{"compound": "trigonal La₂AgIn₃", "space_group": "P3m1", "method": "HSE06", "density of states within about 0.2 eV of the Fermi level [states/eV per atom]": 0.136}
{"compound": "SrPtSi3", "space_group": "I4mm", "method": "r2SCAN", "density of states within about 0.2 eV of the Fermi level [states/eV per atom]": 0.292, "shear modulus (Hill average) [GPa]": 57.51, "Young's modulus (Hill average) [GPa]": 146.2, "elastic constant C11 [GPa]": 169.9, "elastic constant C12 [GPa]": 64.83, "elastic constant C13 [GPa]": 76.19}
{"compound": "trigonal CdIr₂Sn₂", "space_group": "P-3m1", "system": "+3% biaxial strain in the (0001) plane, other dimensions held", "method": "SCAN", "density of states within about 0.2 eV of the Fermi level [states/eV per atom]": 0.429, "energy relative to the unstrained cell [meV/atom]": 33.55, "mean in-plane stress, positive in tension [GPa]": 8.612}
{"compound": "orthorhombic ordered LaIn₀.₅Ga₁.₅Al₂", "space_group": "Amm2", "system": "+1.6% uniaxial strain along [001]", "method": "PBEsol", "density of states within about 0.2 eV of the Fermi level [states/eV per atom]": 0.493, "energy relative to the unstrained cell [meV/atom]": 1.003, "uniaxial stress, positive in tension [GPa]": 0.840}
{"compound": "orthorhombic ordered YIn₀.₅Ga₀.₅", "space_group": "Amm2", "method": "MS1", "density of states within about 0.2 eV of the Fermi level [states/eV per atom]": 0.824}
{"compound": "orthorhombic ordered Sn₀.₅Ge₀.₂₅Si₀.₂₅", "space_group": "Fmm2", "system": "-1.5% biaxial strain in the (100) plane", "method": "r²SCAN+D3(BJ)", "density of states within about 0.2 eV of the Fermi level [states/eV per atom]": 0.077}
{"compound": "Ba2CdCu", "space_group": "R3m", "method": "LDA", "density of states within about 0.2 eV of the Fermi level [states/eV per atom]": 0.852, "mean Fermi velocity [10⁵ m/s]": 3.934}
{"compound": "trigonal SrZrPt₂Zn₂", "space_group": "P-3m1", "method": "r²SCAN+SOC", "density of states within about 0.2 eV of the Fermi level [states/eV per atom]": 0.653}
{"compound": "Y2AgCu3", "space_group": "P4mm", "method": "r2SCAN", "density of states within about 0.2 eV of the Fermi level [states/eV per atom]": 0.382, "Drude plasma energy (mean over directions) [eV]": 4.343, "Drude plasma energy (in the basal plane) [eV]": 4.715, "Drude plasma energy (along c) [eV]": 3.482, "resistivity times mean free path, ρλ (mean over directions) [10⁻¹⁶ Ω m²]": 16.10, "resistivity times mean free path, ρλ (in the basal plane) [10⁻¹⁶ Ω m²]": 13.77}
{"compound": "tetragonal CoAuSn₄", "space_group": "P4/mmm", "method": "LAK", "density of states within about 0.2 eV of the Fermi level [states/eV per atom]": 0.500}
{"compound": "rhombohedral InAl₄N₂Sb₃", "space_group": "R3m", "method": "PBEsol+D3(BJ)", "remark": "doubtful", "density of states within about 0.2 eV of the Fermi level [states/eV per atom]": 0.252}
{"compound": "Sn3Ge3Si2", "space_group": "P3m1", "method": "HSE06", "density of states within about 0.2 eV of the Fermi level [states/eV per atom]": 0.022}
{"compound": "L12 CrPd3", "space_group": "Pm-3m", "system": "+2.25% shear strain between [110] and [001]", "method": "LDA", "remark": "not the ground state", "density of states within about 0.2 eV of the Fermi level [states/eV per atom]": 1.405, "mean Fermi velocity [10⁵ m/s]": 2.447, "spin polarisation near the Fermi level [%]": 60.40, "largest spin moment on one atom [μB]": 2.557}
{"compound": "rhombohedral In₃Al₂NAs₄", "space_group": "R3m", "system": "on the lattice of In3Al2NP4", "method": "HSE06", "density of states within about 0.2 eV of the Fermi level [states/eV per atom]": 0.027}
{"compound": "trigonal ordered Sn₀.₅Ge₀.₅", "space_group": "P-3m1", "system": "+1.6% biaxial strain in the (0001) plane", "method": "SCAN", "density of states within about 0.2 eV of the Fermi level [states/eV per atom]": 0.200, "mean Fermi velocity [10⁵ m/s]": 4.055}
{"compound": "Hf2WCu", "space_group": "P4/mmm", "method": "rMS-RPBEl", "density of states within about 0.2 eV of the Fermi level [states/eV per atom]": 0.879, "mean Fermi velocity [10⁵ m/s]": 4.072}